We ran r2SCAN+rVV10//rev-vdW-DF2 on SiH₃I on the Ru/Si-terminated CsCl-type RuSi(110) surface (remark: the same calculation in rev-vdW-DF2 missed its lab check on binding energies; a pose with a barely broken bond is lower; some starts fell apart, so it may be short-lived) and found that its harmonic free energy of adsorption at 10 Pa (200 °C) is -0.74 eV, its harmonic free energy of adsorption at 10 Pa (300 °C) is -0.48 eV and its harmonic free energy of adsorption at 10 Pa (400 °C) is -0.23 eV. When CH₃CH₂CH₃/Co(0001) is calculated with optB88-vdW//rev-vdW-DF2 (remark: the same calculation in rev-vdW-DF2 missed its lab check on binding energies), the harmonic free energy of adsorption at 10 Pa (200 °C) is 0.64 eV, the harmonic free energy of adsorption at 10 Pa (300 °C) is 0.85 eV and the harmonic free energy of adsorption at 10 Pa (400 °C) is 1.07 eV. When CH₃NH₂/Mo(110) is calculated with r2SCAN+rVV10//rev-vdW-DF2 (remark: the same calculation in rev-vdW-DF2 missed its lab check on binding energies), the harmonic free energy of adsorption at 10 Pa (200 °C) is -0.17 eV, the harmonic free energy of adsorption at 10 Pa (300 °C) is 0.07 eV and the harmonic free energy of adsorption at 10 Pa (400 °C) is 0.31 eV. When SiH₄ on the Si-terminated (111) surface of CoSi₂ is calculated with rev-vdW-DF2 (remark: this method missed its lab check on binding energies; an adsorbed state has a lower form, perhaps behind a barrier), the harmonic free energy of adsorption at 10 Pa (200 °C) is 0.72 eV, the harmonic free energy of adsorption at 10 Pa (300 °C) is 0.90 eV and the harmonic free energy of adsorption at 10 Pa (400 °C) is 1.07 eV.